Within optB88-vdW//r2SCAN+rVV10, the reaction [C4H10N]* + MoO2Cl2 → Cl* + [C4H10N]MoO2Cl* at a full inhibitor layer of butylamine (bound by BuNH2 → C4H10N* + ½ H2; 5.9 per nm²) on pristine Mo(110) (1.54 nm² cell) (remark: not checked against measurements; the top may be a constrained point on the way into the layer) is found to have a transition-state energy (relative to the separated reactants) of 1.91 eV.

An O atom (bonded to 2 In and 2 Zn; 2.68 Å from the defect) at an O vacancy holding one H (charge +1; as H on metal; the missing O was bonded to 1 In and 3 Zn; nearest metals Zn at 1.8 Å, In at 2.1 Å, Zn at 2.3 Å, Zn at 2.5 Å and Zn at 3.6 Å) in a-InGaZnO (In:Ga:Zn = 1:1:2) was studied in DFT (r2SCAN) (remark: such values missed their lab check; a learned potential made the glass), where its quadrupole coupling C_Q of ¹⁷O equals 2.30 MHz and its field-gradient asymmetry η equals 0.65.

Within DFT (r2SCAN), a Sn<sub>Si</sub>-Mg<sub>Si</sub> pair in alpha-quartz SiO<sub>2</sub> (net spin 2 μB at charge +2 and 1 μB at charge +1, in a metastable form at charge +1) (remark: it has rearranged away from the named sites; the same atoms are lower as another defect; one charge would lose its carrier to a band; such barriers missed their lab check, and real ones can be far lower) is found to have a classical capture barrier from the configuration-coordinate curves (hole capture at charge +1) of 0.50 eV.

An O atom (bonded to 2 In and 2 Zn at 2.01 to 2.13 Å) in a-InZnO (In:Zn = 1:3) (defect-free, quenched sample 3) was studied in DFT (r2SCAN) (remark: such values missed their lab check; a learned potential made the glass), where its quadrupole coupling C_Q of ¹⁷O equals 2.94 MHz and its field-gradient asymmetry η equals 0.72.